First-principles data

According to MS-B86bl, In$_{3}$GaPAs$_{3}$ (P3m1) has a formation energy per atom of -0.23 eV/atom.
At the WC level, NbCo$_{2}$Ni (P4/mmm) (remark: doubtful: it includes the strain energy of another functional's geometry) shows a formation energy per atom of -0.26 eV/atom.
At the HSE level, ordered ZnS$_{0.6}$Se$_{0.4}$ (R$\bar{3}$m) shows a formation energy per atom of -0.60 eV/atom.
At the GGA-PBEsol level, Al$_{4}$NPAs$_{2}$ (P$\bar{4}$2m) shows a formation energy per atom of -0.52 eV/atom.
At the PET-MAD-S 1.6 (machine-learned potential) level, Pb4SnTe5 (R-3m) shows a formation energy per atom of -0.48 eV/atom.
According to MS1, SiGeN$_{2}$O (P2$_{1}$) has a formation energy per atom of -1.15 eV/atom.
According to GGA-PBEsol, BaCaZnP2 (Cmc21) has a formation energy per atom of -1.01 eV/atom.
At the HSE level, YNiLiSi$_{2}$ (I$\bar{4}$m2) shows a formation energy per atom of -0.68 eV/atom.
At the HSE level, Pt$_{2}$InZn (Pmmm) shows a formation energy per atom of -0.63 eV/atom.
According to PET-OMAD-S (machine-learned potential), W$_{4}$Nb$_{3}$ (R$\bar{3}$m) has a formation energy per atom of -0.04 eV/atom.
At the RPA@r2SCAN level, AlAsSiS (P3m1) shows a formation energy per atom of -0.65 eV/atom.
According to TPSS, Zr$_{4}$N (Cmmm) has a formation energy per atom of -0.75 eV/atom.